According to PBEsol, Sr3In2O5Se (P4/mmm) (remark: without LO-TO splitting) has a top zone-centre optical mode of 685 cm⁻¹.

According to DD-RSH-CAM, rhombohedral Cd2Hg2ZnS5 (R3m, rhombohedral) (-0.75% biaxial strain in the (0001) plane) has a calculated direct gap Eg,dir of 1.449 eV.

At the r2SCAN level, rhombohedral La2PtSe (R-3m, rhombohedral) shows a V/N of 28.7 Å³/atom.

According to QSGW, trigonal Li2ZrF6 has a calculated VBM–CBM gap of 13.08 eV.

According to HSE06, Ag2ZnSiSSe3 (Cm) (-2.4% biaxial strain in the (100) plane) has a wavenumber of the lowest-lying optical phonon at the Brillouin zone centre (negative if imaginary) of 42.43 cm⁻¹.

According to PET-OMat-S (machine-learned potential), orthorhombic Hg4ZnS2Se3 (Imm2, orthorhombic) has a bulk modulus B of 46 GPa.

At the PET-OMat-S (machine-learned potential) level, orthorhombic KAlH2 (Cmcm, orthorhombic) shows a wavenumber of the lowest-lying optical phonon at the Brillouin zone centre (negative if imaginary) of 91.45 cm⁻¹.

According to rev-vdW-DF2, CdAt2 (I-42d) has a formation energy per atom of -0.64 eV atom⁻¹.

At the MACE-MPA-0 (machine-learned potential) level, trigonal GeSi10C (P3m1, trigonal) shows a wavenumber of the lowest-lying optical phonon at the Brillouin zone centre (negative if imaginary) of 58.48 cm⁻¹.

At the HSE06 level, tetragonal Cd2GeSiAs4 (I-4, tetragonal) shows a calculated VBM–CBM gap of 0.92 eV.

At the HSE06 level, tetragonal Mn3CuN (P-4m2, tetragonal) shows a V/N of 13.1 Å³/atom.

According to r2SCAN, orthorhombic Co5Pt (Cmmm, orthorhombic) has a wavenumber of the lowest-lying optical phonon at the Brillouin zone centre (negative if imaginary) of 131.9 cm⁻¹.

According to r2SCAN+D3(BJ), monoclinic Cu2VTeS3 (Cm, monoclinic) (-0.75% biaxial strain in the (001) plane) has a V/N of 21.6 Å³/atom.

According to r2SCAN+D3(BJ), rhombohedral MgAcGeBr (R-3m, rhombohedral) has a wavenumber of the lowest-lying optical phonon at the Brillouin zone centre (negative if imaginary) of 36.82 cm⁻¹.

At the HSE06 level, tetragonal RhNiZn2 (P4/mmm, tetragonal) shows a wavenumber of the lowest-lying optical phonon at the Brillouin zone centre (negative if imaginary) of 94.82 cm⁻¹.

At the PBEsol level, rhombohedral Mg2Cu3Si (R-3m, rhombohedral) shows a wavenumber of the lowest-lying optical phonon at the Brillouin zone centre (negative if imaginary) of 104.6 cm⁻¹.

At the SOGGA level, In5Sn (Cmmm) shows a formation energy per atom of -0.02 eV atom⁻¹.

At the r2SCAN level, YGa4AlAs6 (P3m1) shows a formation energy per atom of -0.55 eV atom⁻¹.

According to r2SCAN, Cu4TiSe4 (I-42m) has a ρ of 5.785 g/cm^3, a nearest-neighbor distance averaged over all atoms of 2.418 Å, a cell length a of 5.623 Å, a lattice parameter c of 11.22 Å and a ⟨dNN⟩ (Se site, 5-fold coordination) of 2.432 Å.

At the r2SCAN level, LiAg3HfSe4 (P-43m) shows a CBM effective mass of 0.28 m_0.

At the PBEsol level, tetragonal GdSnC (P4/nmm, tetragonal) shows a wavenumber of the lowest-lying optical phonon at the Brillouin zone centre (negative if imaginary) of 54.23 cm⁻¹.

According to r2SCAN, cubic Zr3Ge (Pm-3m, cubic) has a V/N of 20.4 Å³/atom.

At the HSE06 level, rhombohedral Sr2Sc (R-3m, rhombohedral) shows a calculated VBM–CBM gap of 0.00 eV.

According to PET-OMAD-S (machine-learned potential), orthorhombic In5AlSb6 (Pmm2, orthorhombic) has a Debye temperature derived from elastic moduli of 202.4 K.

According to PBEsol, tetragonal LaNiAl3 (I-4m2, tetragonal) has a V/N of 19.0 Å³/atom.

According to PET-OMAD-S (machine-learned potential), tetragonal Co2HfSi2 (I4/mmm, tetragonal) has a G_Hill of 103.6 GPa, a Young's modulus (Voigt–Reuss–Hill average) of 262.7 GPa, an elastic stiffness coefficient c11 of 291.5 GPa, an elastic stiffness coefficient c12 of 138.7 GPa, an elastic stiffness coefficient c13 of 129.3 GPa and an elastic stiffness coefficient c33 of 323.5 GPa.

According to SevenNet-l3i5 (machine-learned potential), rhombohedral Rb2AuBr (R-3m, rhombohedral) has a wavenumber of the lowest-lying optical phonon at the Brillouin zone centre (negative if imaginary) of 36.73 cm⁻¹.

At the r2SCAN level, GaNbO4 (I-4) (+2% uniaxial strain along [110]) shows a calculated VBM–CBM gap of 5.60 eV.

According to PET-OMAD-S (machine-learned potential), hexagonal ordered Ba0.5Sr0.5As (P-6m2, hexagonal) has a V/N of 32.5 Å³/atom.

According to PET-OMAD-S (machine-learned potential), CaPd2Ga3 (P6/mmm) has a bulk modulus B of 95 GPa.

According to SevenNet-0+D3(BJ) (machine-learned potential), Rb2CdF2I2 (I4/mmm) (-1% biaxial strain in the (001) plane) has a V/N of 28.2 Å³/atom.

At the rVV10 level, hexagonal TiSTe (P6_3mc, hexagonal) shows an elastic stiffness coefficient c33 of 44.52 GPa, an elastic stiffness coefficient c44 of 8.89 GPa and a ν (Hill average) of 0.271.